Computed values

Calculations on NbPt<sub>2</sub> in Immm (+1.5% shear strain between [100] and [001]) with PET-OMAD-S (machine-learned potential) yield a strain energy of 0.833 meV per atom and a shear stress σ<sub>s</sub> of 1.122 GPa.